DFT results

hcp Co (P63/mmc), -2% uniaxial strain along [1-100]
functional: PBEsol
remark: doubtful
mean Fermi velocity: 3.462 10⁵ m/s